Calculated properties

compound & system & method & remark & result \\
\hline
hydroxylated α-Al$_{2}$O$_{3}$(0001) slab bearing 15.3 bridging OH per square nanometer of surface & band of the O-H stretch of OH bonded to two Al (the higher in wavenumber of 2 such; 2 modes per cell) at the reacting site before the step O-H* + RuCp2 → O-Ru(C5H5)* + CpH, computational cell 1.4 nm² in area & DFT-PBEsol & not checked against measurements & IR intensity per cell from the dynamic dipole normal to the surface 23 km/mol \\
α-quartz SiO2(0001) with 9.7 geminal silanols per nm² & surface O atom (bonded to Si, and to Si of the adsorbate; accepting an H bond from O; 0.1 Å above the adsorbate-free surface's top heavy atom) beside the adsorbed product of the step O-H* + SiH3(NiPr2) → O-SiH3* + HNiPr2, coverage 0.70 per nm² & r2SCAN+rVV10 & the product may have lower forms & O-Si bond distance 1.63 Å; O–Si bond length to the adsorbate 1.66 Å; H···A hydrogen-bond length (accepted from O) 1.83 Å \\
baddeleyite-type HfO$_{2}$ & La atom occupying a Hf lattice site paired with a S atom occupying an O lattice site, 0 charge state, spin-1/2, at the O site with 3 Hf neighbors at an average distance of 2.08 Å, near-C1 symmetry & r2SCAN on HSE06 geometries & this charge is never the stable one & spin population summed over all Hf atoms 0.00 electrons; spin population summed over all La atoms 0.03 electrons; spin population summed over all O atoms 0.44 electrons; spin population summed over all S atoms 0.53 electrons \\
gas-phase reaction NbF$_{5}$ + HBr → NbBrF$_{4}$ + HF & - & PBE0-D3(BJ)//ωB97X-D3(BJ) & the same calculation in ωB97M-V missed its lab check on transition metals' reaction enthalpies & 298 K reaction enthalpy 25.5 kJ mol⁻¹ \\
amorphous In-Ga-Zn-O (In:Ga:Zn = 1:1:2) & O atom (neighbours Ga at 1.86 Å (which has 3 O), Zn at 1.96 Å (4 O), Zn at 2.09 Å (5 O), Zn at 2.10 Å (4 O); 3.26 Å from the defect) at an O vacancy with one H 3.4 Å away (charge 0; as H on metal; the missing O was bonded to 2 Ga and 1 Zn; the metals nearest to the vacant site are Ga at 1.3 Å, Ga at 2.0 Å, Zn at 2.6 Å, Zn at 3.1 Å and Zn at 3.4 Å) & HSE06 on r2SCAN geometries & not checked against measurements; a learned potential made the glass; this form is never the stable one in HSE06 & A$_{iso}$(¹⁷O) -24.4 MHz; ¹⁷O hyperfine principal value (smallest in magnitude) -12.7 MHz; principal ¹⁷O hyperfine coupling constant of intermediate magnitude -12.8 MHz; ¹⁷O hyperfine tensor eigenvalue of greatest magnitude -47.6 MHz \\
SiO$_{2}$ on (001) silicon under 1.5% in-plane biaxial compression & Si atom (bonded to 4 Si at 2.34 to 2.56 Å; 2.1 Å from the defect's centre; 6.3 Å into the Si from the interface) at a Si vacancy (charge -2; 7.7 Å into the Si from the interface) in a stack & HSE06 ΔSCF & atoms' shifts narrowly missed their lab check; one small model of the interface; the frozen core made Si's shifts 12% too large in test molecules & ΔE$_{B}$(Si 2p) referenced to the mean E$_{B}$ inside the Si without the defect -0.96 eV \\
m-ZrO$_{2}$ & N atom occupying an O lattice site paired with a Sc atom occupying a Zr lattice site, charge -1, spin 1/2, on the O site with 4 Zr at a mean 2.21 Å, about C1 symmetry, nucleus: O with 3 Zr at 2.05 to 2.18 Å, 2.83 Å from the atom with the most spin & r2SCAN on HSE06 geometries & this charge is never the stable one; in a test radical the isotropic part was over 25% off the all-electron value & isotropic ¹⁷O hyperfine constant A$_{iso}$ -8.63 MHz; A$_{dip}$(¹⁷O) (A∥ = A$_{iso}$ + 2A_dip) -5.31 MHz \\
aniline adsorbed on AlN(10-10), with one NH2 on each top Al and one H on each top N & coverage 1.08 per nm², intact & r2SCAN+rVV10 & - & net QTAIM charge of the adsorbate -0.03 e; vacuum energy level shift on adsorption 0.26 eV \\
SiH$_{3}$Cl* → SiH$_{3}$* + Cl* on Si-terminated CoSi$_{2}$(111) with 3.4 EtCp nm⁻² preadsorbed & slab area 1.49 × 10⁻¹⁴ cm² per cell & harmonic transition-state theory on RPBE//rev-vdW-DF2 & the layer has a lower arrangement that the search missed; no saddle, and the path may rise further; the reactant is unbound in this method, so this means little & decadic logarithm of the forward rate coefficient in s⁻¹ at 200 °C -16.1; decadic logarithm of the forward rate coefficient in s⁻¹ at 300 °C -11.0; decadic logarithm of the forward rate coefficient in s⁻¹ at 400 °C -7.5 \\
InGaZnO$_{4}$ with an amorphous structure & O atom (neighbours Ga at 1.92 Å (which has 4 O), In at 2.12 Å (5 O), Zn at 2.19 Å (4 O), In at 2.29 Å (4 O); 2.54 Å from the defect) at an O vacancy holding one H (charge -1; as H on metal; the missing O was bonded to 3 In and 1 Zn; nearest metals In at 1.7 Å, Zn at 1.7 Å, In at 2.1 Å, In at 2.5 Å and Ga at 3.6 Å) & LAK on r2SCAN geometries & such values missed their lab check; a learned potential made the glass; it may ionize in a larger cell; metals trap two of the electrons, and in HSE06 such forms are almost never as stable as charge +1 & oxygen-17 quadrupolar coupling C_Q 2.79 MHz; asymmetry parameter of the nuclear quadrupole interaction 0.59 \\
reactant complex of the gas-phase abstraction Co(tmeda)Cl2 + NH2 → Co(CH3N(CH3)CH2CHN(CH3)CH3)Cl2 + NH3 & triplet; tmeda: tetramethylethylenediamine & ωB97X-D3(BJ) & spin-contaminated & d(C–H) for the bond broken by the reaction 1.10 Å; Mayer bond order of the reaction's scissile C–H bond 0.91; N–H distance (bond formed in the reaction) 2.76 Å; Mayer bond index of the N-H bond that the reaction creates 0.00 \\
Ir(CH$_{2}$CHCH$_{2}$)(CO)$_{3}$(a) → Ir(CH$_{2}$CCH$_{2}$)(CO)$_{3}$(a) + H(a) on the Ir(111) surface with a preadsorbed oxygen density of 7.4 atoms/nm² & slab area 1.61 × 10⁻¹⁴ cm² per cell & harmonic transition-state theory on rev-vdW-DF2 & this method missed its lab check on clean surfaces' barriers; a ligand is bound by another atom than usual; an adsorbed state may be short-lived; the barrier may be far too high, as the path may not begin at the reactant's lowest pose; may be too fast, as any rise to the separated fragments isn't counted & decadic logarithm of the forward rate coefficient in s⁻¹ at 200 °C 6.1; decadic logarithm of the forward rate coefficient in s⁻¹ at 300 °C 7.4; decadic logarithm of the forward rate coefficient in s⁻¹ at 400 °C 8.3 \\
MgO & Li atom occupying a Mg lattice site paired with a N atom occupying an O lattice site, charge +1, spin 1/2, about C1 symmetry, nucleus: N with 1 O at 1.44 Å, 1 Li at 1.90 Å and 3 Mg at 2.01 to 2.32 Å, part of the defect and with the most spin & DD-PBE0 on HSE06 geometries & this charge is never the stable one & isotropic ¹⁴N hfcc 27.0 MHz; axial part b of the ¹⁴N hyperfine interaction (A∥ = a$_{iso}$ + 2b) 38.2 MHz; e²Qq/h (¹⁴N) -8.87 MHz; Voronoi spin population of the atom 0.739 electrons \\
monoclinic Ga$_{2}$O$_{3}$ & Ca atom occupying a Ga lattice site paired with a Sn atom occupying a Ga lattice site, ground-state configuration in each charge state & HSEsol & the supercell may bias an open shell's anisotropy; not checked against measurements & lowest eigenvalue of the elastic dipole tensor in charge state +1, with the Fermi level at the VBM (positive for lattice expansion) 13.7 eV; second-largest principal value of the elastic dipole tensor P$_{ij}$ at q = +1 with the Fermi level at the valence band edge (positive sign for expansion) 19.2 eV; maximum principal elastic dipole, charge +1, E$_{F}$ − E$_{VBM}$ = 0 (positive for expansion) 24.3 eV \\
hexagonal La$_{2}$O$_{3}$ & Al atom occupying a La lattice site, charge -1, Cs but nearly C3v symmetry, local vibrational mode: the highest of 4 & DFT-r2SCAN & - & fraction of the mode's kinetic energy localized on the defect's Al atom 0.43; kinetic energy distribution (KED) fraction for the more strongly contributing of 2 O atoms located 1.79 Å from the defect Al 0.31; KE(O)/KE(mode) for O at 1.79 Å from defect Al (lower ratio of 2 such atoms) 0.21; inclination to the c axis of the motion of the aluminum atom in the defect 89 ° \\
H-terminated Si(100)-(2×1) with one H per dimer atom & reaction Si-H* + TaF5 → Si-TaF4* + HF (ligand exchange on a hydrogen-ended surface), simulation box cross-sectional area: 1.18 nm2 & r2SCAN+rVV10 & not checked against measurements & energy change on reactant adsorption (adsorbed minus separated) -0.61 eV; E(separated products) − E(separated reactants) 1.17 eV; relative energy of the adsorbed product state before desorption (separated reactants = 0) 0.81 eV; gaseous product desorption energy 0.36 eV \\